{"compound": "triclinic Y4PtGa3", "space_group": "P1", "system": "neutral Ga-on-Y antisite (GaY) (next to 3 Ga and 4 Pt), 32-atom cell, from the pure elements", "method": "r2SCAN+SOC", "remark": "doubtful: it includes the strain energy of another functional's geometry", "formation energy [eV]": 1.90}